Calculated properties

Calculations on VZrO4 (P2/c, monoclinic) with r2SCAN meta-GGA yield a formation energy of -3.19 eV per atom.
Calculations on Bi12YO20 (I23, cubic) with r2SCAN meta-GGA yield a formation energy of -1.41 eV per atom.
With r2SCAN meta-GGA, we obtain for Th2CeS3 (P-3m1, trigonal) a formation energy of -2.14 eV per atom.
With r2SCAN meta-GGA, we obtain for ε1-copper germanide a formation energy of 0.01 eV per atom.